DFT results

Q: What does r2SCAN+rVV10 shifted to the HSE06 gap give for Cs3CaGe2Br9 (P-3m1)?
A: The RI at 589 nm (polarization ⊥ c) is 2.24 and the refractive index n_c at 589 nm is 2.22.

Q: What does r2SCAN+U give for LiTlNiF6 (P42nm)?
A: The magnetization M is 0.00 Bohr magnetons per atom.

Q: What does r2SCAN+rVV10 give for KRe2O4F7 (P2/c)?
A: The average K Bader charge is 0.93 e, the average Re Bader charge is 3.22 e, the average O Bader charge is -0.72 e and the average F Bader charge is -0.64 e.

Q: What does r2SCAN give for Pt9Sn2Bi (P4/mmm)?
A: The average Pt Bader charge is -0.39 e, the average Sn Bader charge is 1.25 e and the average Bi Bader charge is 1.03 e.